Calculated properties

| crystal | symmetry | theory | remark | mixing enthalpy with respect to Pm-3m VW and Pm-3m VFe [meV/atom] |
|---|---|---|---|---|
| V2FeW | P4/mmm | r2SCAN | doubtful: the cells may be in different spin or electronic states, so their differences needn't come from the stated change | 105.5 |